Simulation summary

cubic CdTe, molybdenum-for-cadmium substitution (Mo_Cd) by r²SCAN+rVV10 (remark: this charge state isn't settled) => distance from the Mo atom to its nearest neighbour, Te (charge +2) 2.66 Å, displacement of the Mo atom from the lattice site (charge +2) 0.07 Å, distance from the Mo atom to its nearest neighbour, Te (charge +1) 2.73 Å, displacement of the Mo atom from the lattice site (charge +1) 0.09 Å, distance from the Mo atom to its nearest neighbour, Te (charge 0) 2.70 Å, displacement of the Mo atom from the lattice site (charge 0) 0.12 Å